{"compound": "beta-gallium oxide", "system": "N_O-V_O complex, at O sites with 3 Ga neighbors (average 1.91 Å) and 4 Ga neighbors (average 2.01 Å), spin moment 1 μB in the 0 charge state and 0 μB in the -1 charge state, with the -1 charge state in a metastable structure", "method": "r²SCAN", "remark": "one charge is never the lowest (negative U); such energies were too low in their lab check", "vertical electron photoionization energy of the defect in charge state -1 [eV]": 1.74}
{"compound": "monoclinic hafnium oxide", "system": "Si_Hf-V_O complex, O site with Hf coordination number 3 and average bond distance 2.08 Å, supercell moment 0 μB for charge -2, 1 μB for charge -3, metastable atomic arrangement for charge -3", "method": "DD-r2SCAN", "remark": "a lower electronic state was found; it has rearranged away from the named sites; one charge is never the lowest (negative U); such values missed their lab check", "vertical electron photoionization energy of the defect in charge state -3 [eV]": 1.81}
{"compound": "HfZrO4", "space_group": "Pc", "system": "Mg on Hf's site next to interstitial H, net spin 1 μB at charge -2 and 0 μB at charge -3", "method": "DD-r2SCAN", "remark": "one charge is never the lowest (negative U); a lower electronic state was found; the pair isn't bound at some charges; such values missed their lab check", "vertical electron photoionization energy of the defect in charge state -3 [eV]": 5.09}
{"compound": "B1 magnesium oxide", "system": "Re_Mg defect, overall spin moment 1 μB when the defect charge is 0, 0 μB when it is -1", "method": "r²SCAN", "remark": "such energies were too low in their lab check", "vertical electron photoionization energy of the defect in charge state -1 [eV]": 2.07, "vertical emission energy for radiative hole capture at charge state -1 [eV]": 3.62}
{"compound": "zinc-blende ZnS", "system": "N_S defect, overall spin moment 0 μB when the defect charge is +1, 1 μB when it is 0", "method": "r²SCAN", "remark": "it has rearranged away from the named sites; one charge would lose its carrier to a band; such energies were too low in their lab check", "vertical photoionization energy for hole emission from charge state +1 [eV]": 2.70}
{"compound": "zinc-blende indium phosphide", "space_group": "F-43m", "system": "Sb_In defect, overall spin moment 1 μB when the defect charge is +1, 0 μB when it is 0", "method": "HSE06", "remark": "such energies were too low in their lab check", "vertical electron photoionization energy of the defect in charge state 0 [eV]": 0.38, "vertical emission energy for radiative hole capture at charge state 0 [eV]": 0.97, "vertical photoionization energy for hole emission from charge state +1 [eV]": 1.35}